DFT results

Within PBEsol, HgGa₄Sb₄Te [R3m] is found to have a formation energy of -0.1 eV/atom.